Calculated properties

harmonic transition-state theory on rev-vdW-DF2 gives loss of a C atom from CHCH(C)O* to the Rh(211) surface, leaving CHCHO* + C* (remark: this method missed its lab check on barriers) a log10(k$_{1}$/s⁻¹), forward step, T = 200 °C of 8.9, a log10(k$_{1}$/s⁻¹), forward step, T = 300 °C of 9.7, a log10(k$_{1}$/s⁻¹), forward step, T = 400 °C of 10.2 and a log10(k$_{rev}$/s⁻¹) at 300 °C, per site at unit coverages of 0.8.
B2GP-PLYP-D3(BJ)//ωB97X-D3(BJ) predicts that gaseous W(CO)(NO) (name: carbonyl(nitrosyl)tungsten) (remark: not checked against measurements; spin-contaminated; a ground state's spin is unsure) has an adiabatic IP of 7.48 eV.
r2SCAN+rVV10 gives Ag_4 on graphene (most favorable adsorption geometry found, cluster unreacted with the surface) (remark: this method missed its lab check) a binding energy per atom relative to isolated adatoms (positive = bound) of 1.20 eV, a dissociation energy for loss of one atom as an isolated adatom of 1.75 eV, an E/atom above the bulk metal of 1.70 eV, an E$_{b}$/n relative to isolated gas-phase atoms (positive = bound) of 1.47 eV and a splitting energy into 2-atom + 2-atom adsorbed clusters of 1.23 eV.
optB88-vdW//rev-vdW-DF2 predicts that the elementary step AlH(CH$_{3}$)$_{2}$Br* + * → AlH(CH$_{3}$)Br* + CH$_{3}$* on Al-terminated Al$_{3}$Ti(110) (remark: the same calculation in rev-vdW-DF2 missed its lab check; the saddle is mainly another motion than the bond's breaking) has an activation energy from the adsorbed reactant of 0.27 eV.
HSE predicts that Ba$_{3}$Sn$_{5}$ (space group Cmcm, orthorhombic) (r2SCAN-optimized geometry with lattice parameters b < a < c) has a ρ₀λ product along a (constant mean free path approximation) of 49.7 ×10⁻¹⁶ Ω m², a ρλ along the b axis at constant λ of 38.1 ×10⁻¹⁶ Ω m², a ρ₀λ product along c (constant mean free path approximation) of 35.5 ×10⁻¹⁶ Ω m² and a ρλ (constant λ, from direction-averaged σ) of 40.2 ×10⁻¹⁶ Ω m².
r2SCAN+rVV10 predicts that the reaction MoO2Cl2 → MoOCl* + O* + Cl* (in which further bonds part too) on bare C54-TiSi2(001) (1.57 nm² cell) (remark: other bonds change too; the slab has a lower form) has a partial charge of the reacting Si atom at the transition state from Bader analysis of 0.41 e, a partial charge of the reacting Mo atom at the transition state from Bader analysis of 0.93 e and a partial charge of the reacting O atom at the transition state from Bader analysis of -1.43 e.
r2SCAN molecular dynamics predicts that one impact of a neutral 14.3 eV Xe atom on bare Pt(111) surface (polar angle of incidence 45°, impact parameters of 0.89 Å and 1.11 Å with respect to two first-layer Pt atoms, surface temperature 0 K) (remark: one trajectory, not a mean) has a kinetic energy of the atoms remaining in or on the target in the last MD frame (309 fs) of 2.86 eV, an increase in potential energy at the end of the 309 fs run of 3.03 eV and a cumulative energy removed by heat-bath damping at the end of the run (t = 309 fs) of 2.00 eV.
r2SCAN-D4//ωB97X-D3(BJ) gives the gas-phase dissociative ionization e⁻ + TiCp(OH)3 → Ti(OH)3 + Cp⁺ + 2 e⁻ (remark: not checked against measurements) a minimum energy thermochemically required for the reaction at 0 K of 11.26 eV.
r2SCAN with semicore states gives an O atom (bonded to 3 In and 1 Zn at 2.00 to 2.29 Å) in a-In-Zn-O (cation ratio In:Zn = 5:1) (quenched sample no. 1, free of defects) (remark: such values missed their lab check; a learned potential made the glass) a ¹⁷O C_Q of -2.29 MHz.
r2SCAN+rVV10 gives the reaction Al* + 3 F* + 3 H2(g) → Al vacancy + AlH3(g) + 3 HF(g) at a top Al atom (originally bonded to 5 F) on amorphous AlF3 (1.39 nm² cell) (remark: this method missed its lab check on which materials etch; one site of one small amorphous model) an energy of the overall reaction per atom removed of 9.74 eV.
r²SCAN gives an O atom (bonded to 1 In, 1 Ga and 1 Zn; 3.73 Å from the defect) at interstitial H (charge +1; as a hydroxyl; nearest metals Ga at 2.5 Å, Ga at 2.7 Å, In at 2.8 Å, Ga at 3.3 Å and Ga at 3.9 Å) in amorphous InGaZnO4 of low density (4.75 g/cm³) (remark: not checked against measurements; a learned potential made the glass; includes a lasting rearrangement of the glass; without the cell's charged background, about 0.2 eV higher per unit of positive charge; with the core hole its sign may differ) an initial-state O 1s core-level shift (CLS) from the mean O binding energy in the defect-free film of 0.33 eV and a ΔE$_{B}$(O 1s, initial state) with respect to the same site in the defect-free cell of -0.13 eV.
PBEsol ΔSCF on r2SCAN+rVV10 geometries predicts that a Mo atom (bonded to 6 F) of gaseous molybdenum hexafluoride (MoF6) (isolated molecule) (remark: its lab check passed, but lacked some of these elements; functionals disagree widely; less sure for a transition metal in a compound) has a core-level Mo 3d5/2 binding-energy shift (relative to Mo bonded to 6 C in gaseous hexacarbonylmolybdenum) of 8.12 eV.
DD-PBE0 predicts that interstitial O in amorphous In-Ga-Zn oxide (In:Ga:Zn = 1:4:1) (at a site where it rests at charge 0 as a peroxide ion, with O bonded to Ga at 2.03 Å, Ga at 2.10 Å, and O bonded to Zn at 2.03 Å, In at 2.17 Å, In at 2.25 Å, Fermi level at the conduction band minimum, against ½O2) (remark: a learned potential made the glass; not checked against measurements, and a related check on crystals missed; a single hole may be bound too weakly; one site in one model) has an E$_{form}$, charge state -1 of -0.72 eV.
r²SCAN gives an O vacancy with added 2 H near the interface of Al2O3 on Si(001) (0.2 Å into the amorphous Al2O3 from interface 1, the upper (001) face of Si against Al2O3) (remark: one site in one model; this method missed its lab check) a Si-H bond length, charge state 0 of 1.488 Å, a Si-H stretch harmonic vibrational frequency in the 0 charge state of 2192 1/cm, an anharmonic Si–H stretch-mode frequency at charge state 0 of 2129 1/cm, a harmonic vibrational frequency of the Si-D stretch, charge 0 of 1577 1/cm and a ν$_{anh}$(Si-D), charge 0 of 1544 1/cm.
PBE0-D3(BJ) gives gaseous W(O)H4 a total dipole moment of 1.77 D, a HOMO energy level of -8.43 eV, a calculated frontier orbital energy gap of 5.17 eV, a zero-point vibrational correction of 84.7 kJ mol⁻¹, a standard molar entropy at 298 K of 281 J/(mol K) and a harmonic wavenumber of the strongest infrared band of 1884 1/cm.
PBEsol on HSE06 geometries gives an oxygen self-interstitial in tetragonal rutile SnO$_{2}$ (charge +1, spin 1/2, about C1 symmetry, nucleus: Sn with 6 O at 1.96 to 2.11 Å, 2.11 Å from the atom with the most spin) a Voronoi spin population of the atom of 0.001 electrons.
r²SCAN gives Pd migration by the vacancy mechanism in Al (space group Fm-3m) (path: the lowest for long-range travel, on Al's site, paired with a vacancy of Al) (remark: a rival form or path lies close; the same calculation in PBEsol missed its lab check) a migration volume (positive if pressure raises the barrier) of 4.7 Å^3, a biaxial strain sensitivity of the activation energy for migration, (111) plane, tension positive, signed minimum over orientations of -61 meV/%, a rate of change of the diffusion barrier with equibiaxial tensile strain in the (111) plane, highest value over orientations of -4 meV/%, a smallest signed change in migration barrier per unit tensile strain over all orientations, uniaxial stress along [100] of -50 meV/% and a (∂E$_{m}$/∂ε)_max over orientations, uniaxial stress along [100], tension positive of 11 meV/%.
rev-vdW-DF2 predicts that SiHOC(CH$_{3}$)(CHC(CH$_{3}$)(O))* → SiOC(CH$_{3}$)(CHC(CH$_{3}$)(O))* + H* on Co(0001) (remark: this method missed its lab check) has an activation energy from the adsorbed reactant of 0.57 eV.
PBE0-D3(BJ)//ωB97X-D3(BJ) predicts that the gas-phase dissociative ionization e⁻ + SbH2(tBu) → SbH(tBu)⁺ (rearranged) + H + 2 e⁻ (remark: not checked against measurements) has a minimum energy thermochemically required for the reaction at 0 K of 10.21 eV.
LAK on r2SCAN geometries gives the metal with the most spin at an O vacancy holding one H (charge 0; with one electron trapped on metals) in a-In-Ga-O (cation ratio In:Ga = 1:5) (remark: not checked against measurements; a learned potential made the glass; the isotropic part lacks core polarization; such forms are almost never the stable ones; some sites may ionize in a larger cell) an isotropic ⁶⁹Ga hyperfine coupling (mean over 8 sites where that is Ga) of 2810 MHz, an isotropic ⁶⁹Ga hyperfine coupling (lowest of 8 sites where that is Ga) of 1113 MHz, an isotropic ⁶⁹Ga hyperfine coupling (highest of 8 sites where that is Ga) of 4098 MHz and a scatter (1σ) of the isotropic ⁶⁹Ga hyperfine coupling (over 8 sites where that is Ga) of 1172 MHz.
PW6B95-D3(BJ)//ωB97X-D3(BJ) predicts that an intermediate of the gas-phase ligand exchange ZrF4 + AlCl3 → ZrClF3 + AlCl2F (singlet, with both the old and the new bonds) (remark: not checked against measurements) has an enthalpy relative to the separated reactants at 298 K of -127.5 kJ mol⁻¹.
r2SCAN + T-matrix and Boltzmann transport predicts that Er on Ga's site in zinc-blende GaAs (space group F-43m) (neutral) (remark: this method missed its lab check) has a 300 K lattice thermal conductivity at a defect density of 1E17 cm-3 of 42.4 W/(m·K), a κ$_{lat}$(300 K) at a defect concentration of 1×10¹⁸ cm⁻³ of 40.8 W/(m·K), a κ$_{lat}$(300 K) at a defect concentration of 1×10¹⁹ cm⁻³ of 33.9 W/(m·K), a lattice thermal conductivity at 300 K for a defect concentration of 1 × 10²⁰ cm⁻³ of 20.2 W/(m·K) and a phonon thermal conductivity at 300 K and a defect density of 1 × 10²¹ cm⁻³ of 8.18 W/(m·K).
transition-state theory on HSE06-D3(BJ)//r2SCAN+rVV10 predicts that the reaction N-[C2H6ClSi]* + Ru(EtCp)2 → N-Ru(EtCp)* + [C2H6ClSi]EtCp (Ru(EtCp)2 = bis(ethylcyclopentadienyl)ruthenium) at a full inhibitor layer of dichlorodimethylsilane (bound by SiMe2Cl2 + H* → SiC2H6Cl* + HCl; 2.6 per nm²), less one molecule per cell, on amorphous Si$_{3}$N$_{4}$ with surface densities of 4.3 NH$_{2}$ and 4.3 NH per nm² (1.16 nm² supercell, gas pressure 10 Pa) (remark: not checked against measurements; from a constrained structure, not a true saddle; its edge-sharing tetrahedra may be unusually reactive; one patch of a glass that a learned potential made; the slab has a lower form; with estimated vibrations) has a common logarithm of the forward reaction rate coefficient (per second, from the adsorbed state) at 250 °C of -46.4.
unimolecular rate theory on r2SCAN-D4//PBE0-D3(BJ) gives gaseous WOI2 (partial pressure 10 Pa in 100 Pa of N$_{2}$) (remark: the same calculation in ωB97M-V missed its lab check on main-group rates) a common logarithm of the upper bound to the total one-step unimolecular thermal decomposition rate in s⁻¹ at 100 °C of -31.2, a common logarithm of the upper bound to the total one-step unimolecular thermal decomposition rate in s⁻¹ at 200 °C of -22.0, a common logarithm of the upper bound to the total one-step unimolecular thermal decomposition rate in s⁻¹ at 300 °C of -16.2 and a common logarithm of the upper bound to the total one-step unimolecular thermal decomposition rate in s⁻¹ at 400 °C of -12.1.
r2SCAN on r2SCAN+rVV10 geometries gives reacted O3 (split into O2 (on Ir) and O (on Ir)) on pristine Ir(111) (areal coverage of 0.98 per square nanometer) (remark: other products may be lower) an electron work function (EWF) with adsorbate of 5.85 eV.
detailed balance with unit sticking on optB88-vdW//rev-vdW-DF2 gives CH$_{3}$CH$_{2}$CH$_{3}$ on Mo(321) (remark: the same calculation in rev-vdW-DF2 missed its lab check on binding energies) a log₁₀ of the desorption rate coefficient in s⁻¹ at 200 °C of 10.9, a log₁₀ of the desorption rate coefficient in s⁻¹ at 300 °C of 11.8 and a log₁₀ of the desorption rate coefficient in s⁻¹ at 400 °C of 12.4.
a collision-limit estimate on CCSD(T)//PBE0-D3(BJ) predicts that the gas-phase reaction ZrCl3 → ZrCl2 + Cl (remark: not checked against measurements; a ground state's spin is unsure) has an upper limit of log10 k∞ (k∞ in s⁻¹) at 200 °C of -39.4, an upper limit of log10 k∞ (k∞ in s⁻¹) at 300 °C of -29.6 and an upper limit of log10 k∞ (k∞ in s⁻¹) at 400 °C of -22.6.
HSE06 (relaxed in HSE06) predicts that an O vacancy in amorphous In-Ga-Zn oxide (In:Ga:Zn = 1:1:2) (162-atom sample no. 4, Fermi level at the conduction band minimum, against ½O2) (remark: a learned potential made the glass; not checked against measurements) has a formation energy at the most stable site in charge state +2 of 2.58 eV and a formation energy at the most stable site in charge state 0 of 2.27 eV.
LAK on r2SCAN geometries gives a Zn atom (neighbours O at 1.91, 1.97 and 2.08 Å; H at 1.61 Å; nearest metal Zn at 3.03 Å; 1.61 Å from the defect) at an O vacancy holding one H (charge -1; as H on metal; the missing O was bonded to 2 In and 1 Zn; nearest metals Zn at 1.8 Å, In at 2.1 Å, In at 2.3 Å, In at 3.3 Å and In at 3.4 Å) in amorphous multicomponent oxide with In, Ga and Zn cations in a mole ratio of 2:1:3 (remark: such values missed their lab check; a learned potential made the glass; metals trap two of the electrons, and in HSE06 such forms are almost never as stable as charge +1; includes a lasting rearrangement of the glass; the sign means little, as η is near 1) an electric quadrupole interaction constant C_Q(⁶⁷Zn) of 26.1 MHz and a quadrupolar asymmetry parameter η$_{Q}$ of 0.87.
r²SCAN gives wurtzite Al0.67Sc0.33N with Mg on 4.17% of the cation sites and Hf on 4.17% of the cation sites (stress-free, one quasi-random Al28Sc16Hf2Mg2N48 cell) (remark: not checked against measurements) a lattice parameter a of 3.299 Å and a c lattice parameter of 5.017 Å.
PBE0-D3(BJ) on r2SCAN+rVV10 geometries gives one CO molecule in a-SiOCN containing 11 at.% H (Si$_{40}$O$_{40}$N$_{18}$C$_{10}$H$_{14}$ cell) (most stable site in a single supercell, center 3.09 Å from the nearest unperturbed host atom, shortest guest–host distance d(C–H) = 2.60 Å) (remark: not checked against measurements; the glass is a bond-switching model; for the intact gas, which may also react with the glass) a gas insertion energy E$_{ins}$ (w.r.t. the free gas, negative for binding) of -0.32 eV.
rev-vdW-DF2 predicts that CHNH adsorbed on Mo/N-terminated β-Mo2N(001) has a minimum adsorbate–surface C–Mo distance of 2.15 Å, a minimum adsorbate–surface N–Mo distance of 2.16 Å, a C-H bond length of the adsorbed species of 1.11 Å, a C-N bond length of the adsorbed species of 1.43 Å and a N-H bond length of the adsorbed species of 1.03 Å.